Calculated properties

MgLa6In (#8) was studied in DFT (PBE), where its lattice constant a equals 13.16 Å, its lattice constant b equals 3.751 Å and its lattice constant c equals 12.38 Å.
Within DFT (PBEsol), Ga4Al12SiN15 (#160) is found to have a lattice constant a of 12.68 Å and a lattice constant c of 7.772 Å.
Within DFT (PBE), TiNbGe4 (Amm2) is found to have a lattice constant a of 3.747 Å, a lattice constant b of 3.709 Å, a lattice constant c of 14.40 Å, a density of 7.157 g/cm³, a mean distance to the nearest neighbour of 2.651 Å and a shortest distance between two atoms of 2.608 Å.
CeHfO4 (#15) was studied in DFT (PBEsol), where its lattice constant a equals 7.114 Å, its lattice constant b equals 10.82 Å and its lattice constant c equals 5.177 Å.